Computed values

PBE predicts that Be2TeSe [P-4m2] has a density of 4.656 g cm⁻³, a nearest-neighbor distance averaged over all atoms of 2.322 Å, a unit-cell edge length a of 3.843 Å, a c-axis length of 5.423 Å and a mean distance d_avg of the 4 nearest atoms from the Te site of 2.417 Å.
PBEsol predicts that ZnLu2O4 [I4/mmm] has a density of 9.584 g cm⁻³, a nearest-neighbor distance averaged over all atoms of 1.996 Å, a unit-cell edge length a of 3.780 Å, a c-axis length of 11.62 Å and a mean first-shell distance ⟨R⟩ for the Lu site of 2.076 Å.
PBE predicts that MgSnO2 [Cm] has a density of 4.450 g cm⁻³, a nearest-neighbor distance averaged over all atoms of 1.988 Å, a unit-cell edge length a of 11.97 Å, a b-axis length of 3.366 Å, a c-axis length of 10.22 Å and a ∠(a, c) of the conventional cell of 107.8 degrees.
PBE gives GeHf3O8 [C2] a density of 3.651 g cm⁻³, a nearest-neighbor distance averaged over all atoms of 1.862 Å, a unit-cell edge length a of 8.747 Å, a b-axis length of 8.747 Å, a c-axis length of 8.751 Å and a ∠(a, c) of the conventional cell of 90.04 degrees.